Calculated properties

SG4 run on Mg5S4Se (I4/mmm) (remark: doubtful) finished: mean electron mass = 0.33 electron masses
r²SCAN run on MoSiC2 (R3m), (11-20) surface, 6.2 Å film finished: work function = 4.59 eV
GGA-PBEsol run on Co4Ni2Zn2C (P4/mmm) finished: volume = 10.5 Å³ per atom
r²SCAN run on FeMn2Ge (F-43m, No. 216) (remark: doubtful) finished: longitudinal speed of sound in a polycrystal = 4.784 km/s, transverse speed of sound in a polycrystal = 1.973 km/s, elastic Debye temperature = 285.6 K
LDA run on AlGa5As6 (P31m, No. 157), neutral vacant Ga site (site 1 of 2), 36-atom supercell, elemental reference states (remark: doubtful: it includes the strain energy of another functional's geometry) finished: defect formation energy = 3.46 eV
r²SCAN run on NiBa3O4 (R-3c, No. 167), Na incorporated on the Ba sublattice, site fraction 1/12 finished: substitution energy = 3.22 eV
vdW-DF3-opt2 run on Pd3NaGe2 (Imma, No. 74), Co incorporated on the Pd sublattice (site 2 of 2), site fraction 1/18 finished: density of states within about 0.4 eV of the Fermi level = 0.298 states/eV per atom
r2SCAN+rVV10 run on MgZnO2 (P4/nmm), (100) surface, 6.0 Å film finished: theoretical band gap = 1.30 eV [observed: Mg0.5Zn0.5O (alloy): band gap = 4.5 eV (film, metastable solid solution)]